Calculated properties

Formula  Space group  Method  Optimally tuned α_SR [%]  Spatial spread of the Wannier orbital on which the hybrid functional is tuned [Å²]
Rb3ReN3  P21/c  an optimally tuned hybrid (PBE-based)  22.9  5.28